Calculated properties

LaInTe3 in P3m1 was studied in PBE+D3(BJ) (remark: without LO-TO splitting), where its highest zone-center phonon equals 181 cm-1.
rutile GeO2 was studied in PW91 (remark: without LO-TO splitting), where its highest zone-center phonon equals 777 cm-1. Experiment gives it a highest zone-centre phonon of 870 cm⁻¹ (rutile, B2g Raman).
Mg2PdZn in P4/mmm was studied in PBEsol (remark: without LO-TO splitting), where its highest zone-center phonon equals 297 cm-1.
IrMoO5 in Amm2 was studied in MACE-MPA-0 (machine-learned potential) (remark: without LO-TO splitting), where its highest zone-center phonon equals 736 cm-1.
Within MACE-MPA-0+D3(BJ) (machine-learned potential), O3-NaCrO2 in R-3m (-2% uniaxial strain along [1-100]) (remark: not the ground state; without LO-TO splitting) is found to have a highest zone-center phonon of 525 cm-1.
Within MACE-MPA-0 (machine-learned potential), WMoN2 in P-3m1 (remark: without LO-TO splitting) is found to have a highest zone-center phonon of 633 cm-1.
Within PET-MAD-S 1.6 (machine-learned potential), TiSiO4 in Cmmm (under biaxial strain of +3% in the (001) plane, other dimensions fixed) (remark: without LO-TO splitting) is found to have a highest zone-center phonon of 803 cm-1.
Pb4SSe3 in P4/mmm was studied in PBEsol (remark: without LO-TO splitting), where its highest zone-center phonon equals 172 cm-1.